Relaxed structures from a DFT study of Cd on Ga's site at the threading mixed (a+c) dislocation in GaN (P63mc)

They can include metastable forms and reference structures, such as a clean host or a free molecule. Learned potentials proposed many of the starting structures, and made any amorphous part.

The defect in the dipole's cell (CdGa335N336, charge -1), relaxed in r2SCAN:
672
Lattice="19.2073 -19.3712 2.4399 18.9034 19.3712 -3.2153 0 0 10.3674" pbc="T T T"
N 16.953 11.993 -1.867
N 21.707 9.214 -1.772
N 20.169 11.982 -1.757
N 23.335 11.995 -1.792
N 15.481 14.84 -1.814
N 18.73 14.764 -1.661
Ga 13.676 10.169 -1.552
N 21.922 14.761 -1.637
Ga 28.045 7.437 -1.512
Ga 26.449 10.159 -1.372
N 20.632 17.534 -1.436
N 17.459 17.565 -1.449
Ga 16.892 10.119 -1.274
Ga 15.337 12.949 -1.319
Ga 24.912 7.424 -1.196
Ga 23.298 10.158 -1.177
Ga 24.936 12.914 -1.185
Ga 26.604 4.713 -1.115
Ga 18.546 7.351 -1.136
Ga 21.756 7.388 -1.08
Ga 20.114 10.132 -1.146
Ga 18.573 12.897 -1.129
Ga 21.773 12.906 -1.089
Ga 17.156 15.696 -1.004
Ga 20.333 4.613 -0.904
Ga 23.504 4.646 -0.929
Ga 20.359 15.672 -0.941
Ga 28.58 2.08 -0.782
Ga 25.459 1.909 -0.686
Ga 19.084 18.454 -0.721
Ga 35.331 0.984 -0.646
Ga 32.198 1.271 -0.622
Ga 19.143 1.823 -0.614
Ga 22.303 1.865 -0.622
Ga 30.314 -0.516 -0.483
Ga 21.063 -0.926 -0.285
Ga 24.224 -0.891 -0.311
Ga 27.364 -0.815 -0.327
N 7.083 4.642 -0.282
N 32.51 4.772 -0.22
Ga 12.85 0.536 -0.12
Ga 34.133 3.804 -0.105
N 10.353 4.575 -0.112
N 8.863 7.397 -0.063
Ga 26.215 -3.633 0.032
Ga 9.882 0.84 0.032
Ga 3.566 0.921 0.045
Ga 6.731 0.912 0.038
N 31.303 -4.392 0.114
N 10.523 10.208 0.099
Ga 29.487 -3.545 0.245
N 12.118 7.325 0.22
Ga 16.794 -3.799 0.321
Ga 5.445 3.697 0.26
Ga 8.654 3.664 0.331
N 29.519 4.787 0.278
Ga 28.023 -6.375 0.362
N 13.71 4.41 0.403
N 27.965 7.473 0.427
N 13.72 10.18 0.421
Ga 7.211 6.47 0.452
Ga 11.925 3.574 0.559
Ga 10.428 6.414 0.64
N 15.326 7.283 0.594
N 26.399 10.186 0.573
N 15.374 12.964 0.648
Ga 31.272 -6.283 0.723
N 12.2 -4.769 0.724
N 24.884 7.42 0.75
N 16.915 10.121 0.691
Ga 15.398 -6.587 0.83
Ga 31.139 4.066 0.784
N 26.572 4.691 0.827
N 18.562 7.33 0.827
N 20.113 10.133 0.811
N 23.274 10.168 0.773
N 18.572 12.911 0.83
N 24.891 12.947 0.764
N 10.632 -7.424 0.881
N 17.128 4.504 0.935
Ga 29.594 6.601 0.869
N 21.755 7.374 0.875
Ga 12.08 9.207 0.867
N 21.748 12.927 0.865
N 33.486 -1.657 0.996
N 23.514 4.622 1.022
Ga 13.67 6.289 1.018
N 17.135 15.717 0.955
N 20.324 15.701 1.016
N 20.359 4.581 1.056
Ga 28.013 9.273 1.058
Ga 13.691 12.059 1.07
N 7.546 -7.387 1.235
Ga 13.844 -4.068 1.184
Ga 33.133 -3.531 1.245
N 28.635 2.002 1.17
Ga 15.273 9.175 1.19
N 19.046 18.491 1.233
Ga 12.272 -6.585 1.33
N 9.221 -4.66 1.265
N 35.363 1.024 1.312
N 32.231 1.339 1.32
N 19.169 1.779 1.346
N 22.332 1.832 1.336
N 25.49 1.872 1.273
Ga 26.497 6.533 1.32
Ga 24.876 9.249 1.343
Ga 16.931 11.98 1.349
N 30.295 -0.543 1.444
N 16.014 1.633 1.362
Ga 28.173 3.832 1.416
Ga 16.95 6.4 1.409
Ga 18.508 9.199 1.407
Ga 23.338 11.992 1.441
Ga 15.447 14.798 1.397
Ga 10.681 -9.23 1.496
N 6.157 -4.607 1.495
Ga 23.369 6.479 1.526
Ga 21.715 9.224 1.458
Ga 20.156 11.974 1.469
N 11.203 -1.985 1.566
N 24.247 -0.928 1.644
N 27.378 -0.862 1.623
Ga 15.615 3.504 1.6
Ga 20.188 6.45 1.555
Ga 18.703 14.74 1.56
Ga 21.901 14.746 1.592
N 8.058 -1.848 1.683
N 14.768 -1.362 1.711
N 17.908 -1.059 1.731
N 21.086 -0.967 1.672
Ga 35.145 -0.856 1.732
Ga 25.129 3.731 1.694
Ga 9.158 -6.5 1.778
Ga 10.828 -3.823 1.848
N 4.896 -1.832 1.757
N 12.834 0.566 1.809
Ga 18.812 3.651 1.754
Ga 21.995 3.697 1.779
N 34.165 3.861 1.838
Ga 17.433 17.527 1.775
Ga 20.602 17.512 1.792
Ga 32.116 -0.579 1.885
N 19.877 -3.75 2.027
N 23.037 -3.713 1.953
N 26.245 -3.677 1.993
N 3.596 0.942 2
N 6.758 0.94 1.992
N 9.898 0.881 1.984
Ga 27.152 1.028 1.997
Ga 30.348 1.454 2.032
N 23.075 -14.722 2.118
Ga 7.763 -3.707 2.133
Ga 17.674 0.827 2.113
Ga 20.809 0.909 2.088
Ga 23.972 0.948 2.056
Ga 33.851 2.009 2.114
N 19.905 -14.716 2.18
N 21.626 -6.487 2.193
N 24.819 -6.46 2.176
N 29.517 -3.567 2.196
N 5.474 3.72 2.217
N 21.633 -11.977 2.264
N 24.831 -11.967 2.25
N 23.272 -9.223 2.261
N 26.489 -9.197 2.322
N 28.059 -6.4 2.328
N 16.773 -3.882 2.258
Ga 4.628 -3.692 2.252
Ga 14.655 0.575 2.257
N 8.687 3.698 2.293
N 16.766 -14.658 2.363
N 18.473 -11.965 2.419
N 20.095 -9.244 2.357
N 18.476 -6.535 2.375
Ga 19.561 -1.885 2.447
Ga 22.723 -1.841 2.393
Ga 25.888 -1.792 2.39
Ga 29.057 -1.668 2.37
Ga 12.884 -1.41 2.411
Ga 9.706 -1.004 2.386
Ga 6.519 -0.93 2.449
N 7.235 6.489 2.413
Ga 19.603 -18.447 2.511
Ga 16.395 -2.036 2.538
Ga 3.346 -0.923 2.484
N 11.96 3.595 2.517
N 16.938 -9.251 2.618
N 31.058 3.761 2.594
N 10.464 6.43 2.607
Ga 21.475 -15.681 2.715
N 15.317 -11.936 2.744
N 31.339 -6.294 2.702
Ga 21.496 -4.623 2.696
Ga 24.674 -4.583 2.674
Ga 11.564 1.697 2.717
Ga 2.044 1.849 2.723
Ga 8.385 1.817 2.725
Ga 5.212 1.851 2.707
Ga 18.327 -15.671 2.815
Ga 23.223 -12.905 2.848
Ga 23.24 -7.37 2.847
N 15.338 -6.556 2.77
Ga 27.933 -4.495 2.804
N 29.529 6.545 2.805
N 12.116 9.198 2.839
Ga 20.058 -12.916 2.931
Ga 21.697 -10.152 2.935
Ga 24.876 -10.124 2.911
Ga 26.445 -7.325 2.904
Ga 18.391 -4.683 2.862
Ga 7.101 4.615 2.94
Ga 32.676 4.7 2.869
Ga 28.085 -10.111 3.037
N 13.781 -9.235 3.002
Ga 20.09 -7.41 2.952
N 13.725 -3.776 3.001
N 13.733 6.298 2.996
N 27.963 9.246 2.999
N 13.715 12.066 3.044
Ga 18.55 -10.163 3.113
Ga 29.679 -7.27 3.14
Ga 10.36 4.532 3.101
Ga 16.923 -12.884 3.152
N 12.184 -11.882 3.194
Ga 16.967 -7.439 3.234
N 33.114 -3.539 3.196
Ga 8.851 7.381 3.154
N 15.305 9.171 3.162
N 12.21 -6.524 3.27
Ga 15.316 -4.72 3.329
N 26.441 6.488 3.265
N 24.847 9.233 3.29
Ga 10.488 10.198 3.311
N 16.954 11.99 3.317
Ga 15.406 -10.147 3.436
N 10.623 -9.197 3.436
Ga 31.352 -4.419 3.351
N 28.084 3.739 3.352
N 16.976 6.379 3.375
Ga 12.079 7.301 3.43
N 18.522 9.193 3.368
N 21.708 9.213 3.412
N 20.171 11.979 3.427
N 23.336 11.994 3.391
N 15.481 14.835 3.369
N 15.539 3.52 3.534
Ga 29.683 4.755 3.518
N 20.177 6.426 3.512
N 23.333 6.447 3.477
N 18.734 14.756 3.522
N 21.923 14.759 3.547
Ga 13.803 -12.806 3.604
N 25.063 3.677 3.64
Ga 13.756 4.419 3.643
Ga 13.676 10.168 3.632
Ga 13.837 -7.447 3.666
N 9.098 -6.458 3.721
N 35.114 -0.828 3.682
N 18.766 3.62 3.712
N 21.943 3.654 3.733
Ga 28.04 7.449 3.678
N 17.468 17.543 3.732
N 20.635 17.53 3.748
N 10.733 -3.738 3.784
N 32.079 -0.574 3.818
Ga 15.294 7.291 3.804
Ga 26.448 10.162 3.812
Ga 12.256 -10.102 3.859
Ga 16.892 10.117 3.91
Ga 15.337 12.946 3.864
Ga 12.348 -4.728 3.969
N 20.752 0.86 4.041
N 23.903 0.893 4.011
N 27.077 0.966 3.951
N 30.283 1.345 3.969
N 33.849 2.064 4.048
Ga 18.546 7.35 4.048
Ga 24.912 7.424 3.988
Ga 20.115 10.13 4.038
Ga 23.298 10.158 4.007
Ga 24.937 12.915 3.999
Ga 10.703 -7.414 4.125
N 7.697 -3.658 4.079
N 17.623 0.788 4.062
Ga 17.084 4.556 4.149
Ga 26.617 4.715 4.071
Ga 21.757 7.387 4.104
Ga 18.575 12.892 4.055
Ga 21.774 12.905 4.095
N 4.578 -3.653 4.204
Ga 33.465 -1.722 4.221
N 14.618 0.549 4.19
Ga 17.159 15.684 4.179
Ga 20.359 15.669 4.243
N 22.668 -1.893 4.347
N 25.833 -1.851 4.344
N 28.973 -1.763 4.321
N 12.827 -1.328 4.347
N 9.648 -0.952 4.346
Ga 20.335 4.613 4.28
Ga 23.51 4.646 4.256
N 19.508 -1.938 4.402
N 3.299 -0.883 4.438
N 6.464 -0.884 4.405
Ga 28.585 2.085 4.4
N 19.633 -18.421 4.468
Ga 7.573 -7.386 4.475
Ga 9.251 -4.69 4.509
N 16.392 -2.112 4.489
Ga 35.345 0.962 4.543
Ga 25.46 1.909 4.502
Ga 19.084 18.449 4.461
N 21.446 -4.662 4.647
N 24.644 -4.619 4.634
Ga 32.206 1.26 4.57
Ga 15.989 1.71 4.584
Ga 19.143 1.822 4.57
Ga 22.303 1.865 4.563
N 21.504 -15.66 4.668
Ga 6.15 -4.623 4.73
Ga 30.31 -0.506 4.718
N 11.502 1.781 4.675
N 2.004 1.889 4.677
N 5.172 1.891 4.662
N 8.348 1.865 4.681
N 18.358 -15.64 4.762
N 23.236 -12.888 4.802
N 23.221 -7.385 4.802
N 18.316 -4.737 4.807
N 27.921 -4.547 4.774
Ga 11.15 -2.074 4.799
N 32.603 4.797 4.815
N 20.06 -12.896 4.88
N 21.686 -10.147 4.886
N 24.883 -10.121 4.869
N 20.048 -7.426 4.899
N 26.449 -7.342 4.867
Ga 8.026 -1.883 4.91
Ga 14.738 -1.283 4.949
Ga 21.063 -0.927 4.899
Ga 24.224 -0.89 4.873
Ga 27.363 -0.81 4.861
N 7.086 4.643 4.901
N 28.11 -10.113 5.003
Ga 4.866 -1.855 4.985
Ga 17.887 -0.998 4.953
Ga 34.216 3.766 4.988
N 16.912 -12.846 5.093
N 18.521 -10.154 5.057
N 29.714 -7.29 5.113
Ga 12.851 0.536 5.064
N 10.355 4.576 5.072
N 8.864 7.397 5.121
Ga 18.092 -17.5 5.228
N 16.903 -7.463 5.176
Ga 23.014 -3.678 5.18
Ga 26.217 -3.631 5.216
Ga 9.883 0.839 5.216
Ga 3.569 0.919 5.229
Ga 6.733 0.912 5.221
Ga 23.109 -14.749 5.346
N 15.202 -4.809 5.266
N 31.304 -4.394 5.299
Ga 19.865 -3.71 5.259
N 10.523 10.208 5.283
Ga 19.959 -14.752 5.41
N 15.357 -10.147 5.377
Ga 21.625 -6.461 5.425
Ga 24.803 -6.43 5.402
Ga 29.491 -3.542 5.432
Ga 5.449 3.697 5.443
N 29.548 4.828 5.437
N 12.118 7.325 5.404
N 13.757 -12.82 5.549
Ga 21.661 -11.989 5.497
Ga 24.84 -11.976 5.476
Ga 23.277 -9.214 5.491
Ga 26.475 -9.189 5.543
Ga 28.024 -6.374 5.546
Ga 16.794 -3.8 5.504
Ga 8.656 3.664 5.514
Ga 16.878 -14.694 5.598
Ga 20.121 -9.237 5.594
N 13.764 -7.474 5.607
Ga 18.497 -6.508 5.615
N 13.711 4.41 5.587
Ga 7.212 6.47 5.636
N 27.971 7.479 5.619
N 13.72 10.18 5.605
Ga 18.524 -11.984 5.659
Ga 11.926 3.575 5.743
N 12.195 -10.122 5.797
Ga 10.428 6.414 5.824
N 15.327 7.283 5.778
N 26.399 10.188 5.756
N 15.374 12.964 5.832
Ga 16.984 -9.264 5.854
Ga 31.272 -6.285 5.908
N 12.2 -4.771 5.907
Ga 31.196 4.112 5.881
N 24.887 7.419 5.933
N 16.915 10.121 5.875
N 24.891 12.948 5.947
Ga 15.402 -11.963 5.981
Ga 15.397 -6.588 6.015
N 26.599 4.688 6.01
N 18.563 7.33 6.011
N 20.113 10.133 5.995
N 23.275 10.167 5.957
N 18.572 12.912 6.015
N 21.748 12.927 6.048
N 10.637 -7.431 6.064
N 17.129 4.505 6.119
Ga 29.605 6.616 6.068
N 21.757 7.374 6.058
Ga 12.08 9.208 6.05
N 17.134 15.719 6.141
Ga 13.84 -9.271 6.249
N 33.482 -1.664 6.181
N 20.362 4.581 6.24
N 23.523 4.622 6.207
Ga 13.671 6.289 6.202
Ga 28.015 9.278 6.243
N 20.324 15.702 6.199
N 28.618 1.996 6.336
Ga 13.691 12.06 6.254
Ga 12.256 -11.924 6.428
N 7.546 -7.385 6.418
N 9.222 -4.663 6.449
Ga 13.844 -4.069 6.367
Ga 33.13 -3.534 6.428
Ga 15.274 9.176 6.374
N 19.044 18.491 6.416
Ga 12.273 -6.586 6.514
N 35.402 0.963 6.492
N 32.267 1.315 6.504
N 16.014 1.634 6.545
N 19.169 1.779 6.529
N 22.331 1.832 6.519
N 25.487 1.87 6.459
Ga 26.502 6.53 6.502
Ga 24.877 9.249 6.527
Ga 16.931 11.981 6.533
N 30.292 -0.529 6.629
Ga 28.218 3.832 6.601
Ga 16.95 6.401 6.593
Ga 18.508 9.199 6.59
Ga 21.716 9.224 6.642
Ga 23.338 11.992 6.625
Ga 15.446 14.798 6.581
Ga 10.687 -9.238 6.678
N 6.158 -4.607 6.678
N 11.204 -1.986 6.749
Ga 20.189 6.45 6.739
Ga 23.372 6.478 6.71
Ga 20.156 11.975 6.653
Ga 18.702 14.743 6.745
N 24.246 -0.928 6.827
N 27.374 -0.862 6.809
Ga 15.615 3.505 6.784
N 34.358 3.722 6.844
Ga 21.901 14.746 6.776
N 4.897 -1.833 6.941
N 8.059 -1.849 6.867
N 14.769 -1.362 6.895
N 17.908 -1.058 6.914
N 21.085 -0.966 6.855
Ga 35.151 -0.889 6.917
Ga 18.814 3.651 6.937
Ga 25.145 3.731 6.875
Ga 9.16 -6.503 6.961
Ga 10.829 -3.824 7.032
N 12.834 0.566 6.993
Ga 22.001 3.697 6.962
Ga 17.43 17.534 6.96
Ga 20.6 17.513 6.974
N 23.037 -3.713 7.136
Ga 32.101 -0.569 7.071
N 18.053 -17.454 7.181
N 19.878 -3.749 7.21
N 26.245 -3.678 7.177
N 3.601 0.94 7.184
N 6.76 0.939 7.176
N 9.898 0.881 7.168
Ga 23.971 0.949 7.24
Ga 27.159 1.032 7.176
Ga 30.39 1.61 7.245
N 23.082 -14.721 7.3
Ga 7.764 -3.708 7.317
Ga 17.673 0.827 7.297
Ga 20.809 0.909 7.272
Ga 33.897 1.971 7.274
N 19.922 -14.715 7.358
N 21.638 -11.975 7.447
N 24.834 -11.966 7.434
N 23.274 -9.223 7.445
N 21.627 -6.485 7.376
N 24.819 -6.46 7.36
N 16.772 -3.881 7.441
Ga 4.628 -3.692 7.436
N 29.519 -3.566 7.383
Ga 14.654 0.575 7.441
N 5.482 3.72 7.401
N 16.825 -14.634 7.523
N 20.098 -9.241 7.54
N 26.49 -9.196 7.505
N 28.059 -6.399 7.511
Ga 29.062 -1.657 7.547
N 8.69 3.698 7.477
N 18.483 -11.96 7.604
N 18.477 -6.533 7.557
Ga 19.561 -1.884 7.631
Ga 22.722 -1.841 7.577
Ga 25.887 -1.792 7.573
Ga 12.885 -1.411 7.595
Ga 9.707 -1.005 7.57
Ga 6.52 -0.931 7.633
N 30.854 3.578 7.624
N 7.237 6.489 7.596
Ga 19.609 -18.449 7.698
Ga 16.395 -2.035 7.722
Ga 3.346 -0.924 7.667
N 11.961 3.595 7.702
N 16.942 -9.245 7.796
N 10.465 6.431 7.791
Ga 21.486 -15.681 7.898
N 15.349 -11.915 7.917
N 31.339 -6.293 7.886
Ga 21.496 -4.622 7.879
Ga 24.674 -4.584 7.858
Ga 11.565 1.697 7.901
Ga 2.048 1.848 7.906
Ga 8.386 1.817 7.908
Ga 5.214 1.851 7.891
Ga 18.353 -15.667 8.008
Ga 23.226 -12.905 8.032
Ga 23.24 -7.37 8.03
N 15.338 -6.555 7.954
Ga 18.391 -4.681 8.046
Ga 27.933 -4.493 7.986
Cd 32.747 4.606 8.012
N 29.549 6.518 8.01
N 12.116 9.199 8.023
Ga 20.065 -12.915 8.114
Ga 21.699 -10.151 8.119
Ga 24.877 -10.123 8.095
Ga 20.091 -7.408 8.135
Ga 26.445 -7.325 8.087
Ga 7.105 4.615 8.124
Ga 28.085 -10.111 8.221
N 13.783 -9.236 8.19
N 13.724 -3.775 8.184
N 13.734 6.298 8.18
N 27.963 9.24 8.184
N 13.715 12.068 8.228
Ga 16.939 -12.881 8.347
Ga 18.553 -10.159 8.295
Ga 29.679 -7.27 8.323
Ga 10.361 4.532 8.285
Ga 8.852 7.382 8.337
N 15.305 9.172 8.346
N 12.176 -11.876 8.355
Ga 16.969 -7.435 8.417
N 33.114 -3.539 8.381
N 26.439 6.486 8.446
N 12.21 -6.523 8.454
Ga 15.316 -4.719 8.513
Ga 31.348 -4.416 8.532
N 28.056 3.727 8.547
N 24.846 9.233 8.474
Ga 10.489 10.198 8.495
Ga 15.417 -10.135 8.629
N 10.627 -9.197 8.618
N 16.976 6.379 8.559
Ga 12.079 7.301 8.614
N 18.522 9.194 8.552
N 15.539 3.52 8.717
Ga 29.686 4.706 8.698
N 20.176 6.426 8.696
N 23.332 6.447 8.661
Ga 13.827 -12.765 8.755
N 25.052 3.674 8.821
Ga 13.755 4.419 8.826
Ga 13.836 -7.445 8.851
N 9.098 -6.458 8.904
N 35.109 -0.823 8.872
N 18.764 3.62 8.895
N 21.939 3.653 8.915
N 10.732 -3.737 8.968
N 32.081 -0.571 9.008
Ga 15.293 7.292 8.988
Ga 12.258 -10.106 9.051
N 27.076 0.961 9.14
Ga 12.347 -4.727 9.153
N 17.622 0.788 9.246
N 20.752 0.86 9.225
N 23.902 0.892 9.195
N 30.276 1.332 9.179
N 33.836 2.1 9.241
Ga 10.703 -7.414 9.309
N 7.697 -3.657 9.263
Ga 17.083 4.556 9.332
N 4.577 -3.653 9.387
Ga 33.464 -1.724 9.4
N 14.617 0.549 9.374
N 22.668 -1.893 9.531
N 25.832 -1.854 9.528
N 28.974 -1.769 9.505
N 12.827 -1.328 9.531
N 9.647 -0.952 9.53
N 19.508 -1.936 9.585
N 3.298 -0.883 9.622
N 6.463 -0.884 9.589
N 19.645 -18.428 9.652
Ga 7.573 -7.385 9.659
Ga 9.251 -4.69 9.693
N 16.392 -2.112 9.673
N 21.446 -4.662 9.831
N 24.643 -4.62 9.818
Ga 15.989 1.711 9.767
N 5.17 1.892 9.846
N 21.523 -15.661 9.851
Ga 6.15 -4.622 9.914
N 11.501 1.781 9.859
N 2 1.89 9.86
N 8.346 1.865 9.865
N 18.409 -15.646 9.951
N 23.24 -12.888 9.986
N 23.222 -7.385 9.985
N 18.318 -4.733 9.99
N 27.918 -4.549 9.957
Ga 11.15 -2.073 9.982
N 20.066 -12.895 10.064
N 21.689 -10.146 10.07
N 24.884 -10.12 10.053
N 20.049 -7.425 10.083
N 26.449 -7.342 10.051
Ga 8.025 -1.883 10.093
Ga 14.738 -1.283 10.133
Ga 17.887 -0.997 10.136
N 18.524 -10.155 10.24
N 28.11 -10.112 10.187
Ga 4.865 -1.854 10.169
N 16.914 -12.86 10.289
N 29.714 -7.289 10.297
Ga 18.099 -17.504 10.401
N 16.908 -7.455 10.359
N 15.202 -4.807 10.45
Ga 19.866 -3.708 10.443
Ga 23.014 -3.678 10.363
Ga 23.119 -14.749 10.531
Ga 19.983 -14.752 10.598
N 15.377 -10.125 10.568
Ga 21.627 -6.461 10.608
Ga 24.803 -6.431 10.586
N 13.746 -12.673 10.65
Ga 21.664 -11.987 10.681
Ga 24.842 -11.975 10.66
Ga 23.279 -9.213 10.675
Ga 26.476 -9.19 10.727
Ga 16.897 -14.72 10.775
Ga 18.525 -11.986 10.841
Ga 20.123 -9.237 10.777
N 13.763 -7.471 10.791
Ga 18.501 -6.503 10.799
N 12.18 -10.107 10.99
Ga 16.995 -9.253 11.042
Ga 15.394 -11.954 11.161
Ga 13.839 -9.271 11.426
Ga 12.272 -11.919 11.615
N 18.046 -17.455 12.359
